- gaseous LuMe, name: methyllutetium: CCSD(T)//ωB97X-D3(BJ) (remark: not checked against measurements) VIE 6.53 eV, IE_ad 6.56 eV